Calculated properties

crystal	space group	theory	remark	magnetic moment [μB/atom]
MoFeLa2O6	P21/c	HSE06	-	0.20
Rh6MnCu5O13	P-6m2	r2SCAN+U	the magnetic order is undecided	0.00
P2SI4	Fdd2	r2SCAN	-	0.00
GaBe2CuSe4	I-4	r2SCAN	-	0.00
Ni2Pd7Te	C2/m	PBEsol	the magnetic order is undecided	0.22
Ba2MoN2	R-3	r2SCAN	-	0.00
AlMnRh2	P4/mmm	r2SCAN	-	0.00
HB3O5	P21	r2SCAN	-	0.00